First-principles data

Calculations on the band of the bend of CH bonded to two C and Ru (mixed with the C-C stretch of CH bonded to two C and Ru; wag of CH2 bonded to two C; the highest in wavenumber of 8 such; 2 modes per cell) at the reacting site after the step Ru(chd)(CO)3 → Ru(chd)(CO)2* + CO (chd = 1,3-cyclohexadiene) on Q³ α-cristobalite SiO$_2$(101) surface (4.9 SiOH nm⁻²) (1.6 nm² cell) with r2SCAN+rVV10 (remark: such values missed their lab check in r2SCAN+rVV10; the product may have lower forms) yield a harmonic vibrational frequency of the band's lowest mode of 1411 1/cm and a harmonic frequency ω of the band's highest-frequency mode of 1440 1/cm.